Simulation summary

Task: estimate the r2SCAN+DMFT at 600 K with no U on the anions, paramagnetic, at long wavelengths result for Ni₅MnTi₂O₁₂ [R3, #146] (double counting: following, bands: r2scan, kelvin: 600, wavelength: 633).
Answer: long-wave refractive index by DMFT 2.73

Q: What does r2SCAN+rVV10 give for nevskite (bismuth monoselenide)?
A: The shear modulus is 19 GPa and the Young's modulus is 47 GPa.